Computed values

According to r2SCAN, RhCuAl3 (space group I4mm, No. 107) has a cell volume per atom of 14 Å3/atom.